Computed values

* Rb2VF4 in I4/mmm, Cs substituting for Rb, 1 in 8: r²SCAN net spin moment of the cell 0.000 μB, largest spin moment on one atom 2.412 μB
* Zn₂Hg₂CdSe₅ in Cm, #8, point defect Mn_Zn (site 1 of 2), 1 in 6: PBEsol (remark: doubtful: the moment doesn't fit the electron count, so bands are partly filled on this k-mesh) net spin moment of the cell 4.875 μB, largest spin moment on one atom 4.187 μB